{"compound": "SnSi3O8", "space_group": "Imm2", "method": "DFT (PBE)", "remark": "doubtful: it includes the strain energy of another functional's geometry", "energy relative to the Cmmm ordering [meV/atom]": 3.596}
{"compound": "TaW", "space_group": "I41/amd", "method": "PET-OMat-S (machine-learned potential)", "energy relative to the Cmmm ordering [meV/atom]": 0.175}
{"compound": "SnGeO4", "space_group": "Immm", "method": "MACE-MPA-0 (machine-learned potential)", "energy relative to the Cmmm ordering [meV/atom]": -1.846}
{"compound": "TaMo", "space_group": "R-3m", "method": "PET-OMat-S (machine-learned potential)", "energy relative to the Cmmm ordering [meV/atom]": -17.50}
{"compound": "ordered Ge0.75Si0.25O2", "space_group": "Immm", "method": "rigid-ion Morse (force field)", "energy relative to the Cmmm ordering [meV/atom]": 0.621}
{"compound": "VW", "space_group": "I41/amd", "method": "MACE-MPA-0 (machine-learned potential)", "energy relative to the Cmmm ordering [meV/atom]": -0.223}
{"compound": "HfTi3O8", "space_group": "Imm2", "method": "SevenNet-l3i5 (machine-learned potential)", "energy relative to the Cmmm ordering [meV/atom]": -0.996}
{"compound": "Ti3CN2", "space_group": "Cmcm", "method": "LDA (VWN)", "remark": "doubtful: it includes the strain energy of another functional's geometry", "energy relative to the Cmmm ordering [meV/atom]": -0.382}
{"compound": "Mg4S2SeTe", "space_group": "Imma", "system": "Imma order with 62% unlike pairs", "method": "LAK", "remark": "doubtful: it includes the strain energy of another functional's geometry", "energy relative to the Cmmm ordering [meV/atom]": -19.57}
{"compound": "ReMoO6", "space_group": "P6/mmm", "method": "WC", "remark": "doubtful: it includes the strain energy of another functional's geometry", "energy relative to the Cmmm ordering [meV/atom]": 9.494}